| Crystal | Symmetry | Case | Theory | Remark | Result |
|---|---|---|---|---|---|
| orthorhombic Au4Cd2Mg2Ba3 | Imm2 | - | DFT (r2SCAN) | - | density of states within about 0.4 eV of the Fermi level 0.516 states/eV per atom; energy of mixing from Ba3Mg4Au4 and Ba3Cd4Au4 in the Immm structure -3.898 meV/atom |
| MoWS3Se | - | substitutional vanadium impurity at the W site in a sheet, substituted fraction x = 1/6 | WC | doubtful | work function 5.96 eV |